Computed values

According to r2SCAN+D3(BJ), monoclinic C₁₀H₆Al₂F₄N₄ [C2/m] has a ΔH_f of -0.63 eV/atom.
According to DFT-r2SCAN, orthorhombic NbZr₂TiN₂ [Amm2] has a ΔH_f of -1.32 eV/atom.
At the HSE06+D3(BJ) level, TaW3S7Te [P3m1] shows a ΔH_f of -0.93 eV/atom.
At the DFT-HSE06 level, trigonal Na₂LiCoH₆ [P3̄m1] shows a ΔH_f of -0.34 eV/atom.
At the rVV10 level, XeCl2 [I4/mmm] shows a ΔH_f of -0.12 eV/atom.
At the DFT (LDA) level, RhCuAl2 [P4/mmm] shows a ΔH_f of -0.67 eV/atom.
According to DFT-PBEsol, orthorhombic HfAu₅ [Cmmm] has a ΔH_f of -0.28 eV/atom.
At the DFT-PBEsol level, Hf3TaC2N2 [R-3m] shows a ΔH_f of -1.46 eV/atom.
At the DFT-PBEsol level, orthorhombic Pt₅Ru [Cmmm] shows a ΔH_f of 0.02 eV/atom.
At the DFT-HSE06 level, monoclinic Li₂HgSiSe₃Te [Cm] (remark: doubtful: it includes the strain energy of another functional's geometry) shows a ΔH_f of -0.76 eV/atom.
According to DFT-r2SCAN, ScMnGe [I4/mmm] has a ΔH_f of -0.65 eV/atom.
According to SevenNet-0 (machine-learned potential), tetragonal V₂NbCu₃ [P4/mmm] has a ΔH_f of 0.15 eV/atom.
At the PET-OMat-S (machine-learned potential) level, tetragonal Ir₈Ni [I4/mmm] shows a ΔH_f of 0.02 eV/atom.
According to DFT (LDA), cubic Cu₆ZnO₈ [Fm3̄m] (remark: doubtful: it includes the strain energy of another functional's geometry) has a ΔH_f of -0.88 eV/atom.
At the PBEsol+D3(BJ) level, trigonal ordered Mg₀.₅Hg₀.₅S [P3m1] shows a ΔH_f of -0.88 eV/atom.
According to GAM, tetragonal Cu₂HgSnS₄ [I4̄2m] has a ΔH_f of -0.19 eV/atom.